Simulation summary

We ran HSE06 on a (100)-oriented surface of orthorhombic Co3Ni (space group Pmmn, orthorhombic) (11.9 Å thick film) (remark: doubtful: the run may have ended in a false, metastable or unconverged electronic or spin state) and found that its magnetic moment per atom is 1.63 μB/atom.

When trigonal CsYMnBr6 (space group P312, trigonal) is calculated with LDA, the magnetic moment per atom is 0.56 μB/atom.

We ran HISS on a (11-20)-oriented surface of trigonal RuNi3Cu2 (space group P3m1, trigonal) (6.3 Å thick film) and found that its magnetic moment per atom is 0.67 μB/atom.

We ran r2SCAN on the (10-10) surface of Zr2Fe3Si (space group P63/mmc) (8.5 Å film) and found that its magnetic moment per atom is 0.94 μB/atom.

When the (010) surface of PtNi2Cu3 (space group Cm) (3.9 Å film) is calculated with vdW-DF-C09 (remark: doubtful), the magnetic moment per atom is 0.20 μB/atom.

When the (11-20) surface of RbCrSe2 (space group R3m) (5.7 Å film) is calculated with SCAN+rVV10 (remark: doubtful: the cell's symmetry or starting geometry may have kept it from a lower structure), the magnetic moment per atom is 0.58 μB/atom.

When a (11-20)-oriented surface of rhombohedral Co3Pd2Ni3 (space group R3m, rhombohedral) (3.8 Å thick film) is calculated with r2SCAN+rVV10, the magnetic moment per atom is 1.18 μB/atom.

We ran r2SCAN on a (010)-oriented surface of monoclinic La2MnNiO6 (space group P21/c, monoclinic) (5.4 Å thick film) and found that its magnetic moment per atom is 0.50 μB/atom.

We ran PBEsol on UPtSn (space group P-62m) and found that its magnetic moment per atom is 0.88 μB/atom.

When tetragonal NpAsS (space group P4/nmm, tetragonal) is calculated with SOGGA, the magnetic moment per atom is 1.20 μB/atom.

We ran PBEsol on hexagonal MgNiO2 (space group P-6m2, hexagonal) and found that its magnetic moment per atom is 0.11 μB/atom.

We ran MS-PBEl on VPd5 (space group Cmmm) and found that its magnetic moment per atom is 0.23 μB/atom.

When the (11-20) surface of RuCo3Cu (space group R3m) (7.6 Å film) is calculated with PBEsol, the magnetic moment per atom is 1.04 μB/atom.

When a (110)-oriented surface of cubic TiMn2Sb (space group Fm-3m, cubic) (8.5 Å thick film) is calculated with BEEF-vdW (remark: doubtful), the magnetic moment per atom is 0.55 μB/atom.

When a (100)-oriented surface of tetragonal GdScGe (space group I4/mmm, tetragonal) (8.4 Å thick film) is calculated with HSE06, the magnetic moment per atom is 2.67 μB/atom.

We ran r2SCAN on a slab cut parallel to the (11-20) plane of FrCrSe2 (thickness ≈ 8 Å, indices referred to the ordered cell, Cs substituted for the outermost Fr) and found that its magnetic moment per atom is 0.75 μB/atom.